First-principles data

## wurtzite InAs [P6₃mc, No. 186]
GFN1-xTB (tight binding) results
modulus of rigidity (Hill average): 14.67 GPa
Hill-averaged Young's modulus: 40.29 GPa
elastic constant C11: 73.54 GPa
elastic constant C12: 44.45 GPa
elastic constant C13: 37.85 GPa
elastic constant C33: 90.84 GPa
expt.: InAs (F-43m): shear modulus 28 GPa, Young's modulus 76 GPa (polycrystal)

## TaTiN2 [P-6]
RPBE results
remark: doubtful: it includes the strain energy of another functional's geometry
E_form: -1.15 eV atom⁻¹

## Cs₂CuYBr₆ [Fm3̄m, No. 225]
HSE03 results
computed minimum direct band gap: 4.074 eV

## ordered Ge₀.₇₅Si₀.₂₅ [Cm, No. 8]
PET-OMAD-S (machine-learned potential) results
V/N: 22.0 Å³ per atom

## rutile SnO2 [P42/mnm], -1.5% uniaxial strain along [100]
GGA-PBE results
lowest q = 0 optical phonon frequency ν_opt (minus sign if imaginary): 116.9 cm⁻¹

## NiPtAsI [P3m1, No. 156]
SevenNet-0 (machine-learned potential) results
V/N: 19.8 Å³ per atom

## Ruddlesden-Popper Sr2ZrO4 [I4/mmm]
RPBE results
remark: doubtful
average electron effective mass: 0.56 m0

## tetragonal PbTiO3 [P4mm], +1.5% uniaxial strain along [110]
PET-OMat-S+D3(BJ) (machine-learned potential) results
remark: doubtful: it relaxed to a cell whose proportions differ from the given one's by over 8%
elastic strain energy: 1.105 meV/atom
uniaxial stress σ (positive in tension): 2.132 GPa

## In₆AlAs₇ [I4̄m2, No. 119], with the lattice vectors of In₆AlP₇
r²SCAN+D3(BJ) results
computed minimum direct band gap: 1.148 eV

## ordered Ta₀.₅Nb₀.₅As [Imm2, No. 44], (100) plane strained biaxially by +2.4%
LAK results
V/N: 18.6 Å³ per atom

## MgS [P6₃mc, No. 186]
GGA-PBE results
unit-cell edge length a: 4.033 angstrom
length of lattice vector c: 19.65 angstrom
ρ: 2.029 g/cc
mean distance to the closest neighbouring atom: 2.464 angstrom
smallest first-neighbour distance of sulfur: 2.461 angstrom
longest S bond length in the first coordination shell: 2.470 angstrom
expt.: MgS (cubic, Fm-3m): density 2.68 g/cm³ (298 K)

## YLu₃Fe₄O₁₂ [Pm, No. 6]
PBE+U results
computed band gap on the k-point mesh, which may exceed the true gap (0 if below 0.1 eV): 2.93 eV